Calculations on As4Ga3In2Sb in Imm2 with PET-OMat-S+D3(BJ) (machine-learned potential) yield a bulk modulus B of 58 GPa.